First-principles data

crystal & space group & case & functional & result \\
\hline
chalcopyrite cadmium germanium arsenide & I-42d & silver at an interstitial site & the study of a defect (r2SCAN, against HSE06's band edges) & defect formation energy at mid-gap under the most favorable growth conditions 1.18 eV; midgap interstitial formation energy E$_{form}$ relative to the elemental phase 1.18 eV \\
Zn2Sn2SbP3 & C2 & interstitial H & the study of a defect (r2SCAN+rVV10, against HSE06's band edges) & defect formation energy at mid-gap under the most favorable growth conditions 1.45 eV \\
C$_{5}$H$_{7}$ON$_{3}$S·3H$_{2}$O & P-1 & phosphorus dopant on a sulfur site & the study of a defect (r2SCAN+rVV10, against HSE06's band edges) & defect formation energy at mid-gap under the most favorable growth conditions 4.45 eV \\
BeMgP$_{4}$Si$_{2}$ & I-4 & gallium dopant on a silicon site & the study of a defect (r2SCAN, against HSE06's band edges, with one trapped carrier's self-interaction removed) & defect formation energy at mid-gap under the most favorable growth conditions 0.58 eV; defect formation energy at mid-gap on the lowest-energy site under the most favorable growth conditions 0.58 eV \\
Bi$_{2}$Ca$_{4}$O & I4/mmm & silver at an interstitial site & the study of a defect (r2SCAN+rVV10, against HSE06's band edges) & defect formation energy at mid-gap under the most favorable growth conditions 0.86 eV; midgap interstitial formation energy E$_{form}$ relative to the elemental phase 0.86 eV \\
AsInS$_{4}$ & I-4 & tellurium dopant on an arsenic site & the study of a defect (r2SCAN+rVV10, against HSE06's band edges) & defect formation energy at mid-gap under the most favorable growth conditions 1.44 eV \\
orthorhombic potassium aluminate & - & magnesium dopant on an aluminum site & the study of a defect (r2SCAN, against HSE06's band edges, with one trapped carrier's self-interaction removed) & defect formation energy at mid-gap under the most favorable growth conditions 0.23 eV \\
GaHgSbTe & R3m & chlorine at an interstitial site & the study of a defect (r2SCAN+rVV10, against HSE06's band edges) & defect formation energy at mid-gap under the most favorable growth conditions 1.75 eV; midgap interstitial formation energy E$_{form}$ relative to the elemental phase -0.16 eV \\
AsGa$_{4}$Sb$_{3}$ & P-43m & nickel at an interstitial site & the study of a defect (r2SCAN+rVV10, against HSE06's band edges) & defect formation energy at mid-gap under the most favorable growth conditions 1.84 eV; midgap interstitial formation energy E$_{form}$ relative to the elemental phase 1.31 eV \\
Ba$_{3}$Mo$_{2}$O$_{9}$ & R-3c & titanium dopant on a molybdenum site & the study of a defect (r2SCAN, against HSE06's band edges) & defect formation energy at mid-gap under the most favorable growth conditions 1.55 eV \\
strontium gallate & P2$_{1}$/c & nickel dopant on a gallium site & the study of a defect (r2SCAN, against HSE06's band edges) & defect formation energy at mid-gap under the most favorable growth conditions 0.79 eV \\
MgS$_{4}$Zn$_{3}$ & P-43m & copper dopant on a zinc site & the study of a defect (r2SCAN, against HSE06's band edges) & defect formation energy at mid-gap under the most favorable growth conditions 0.23 eV \\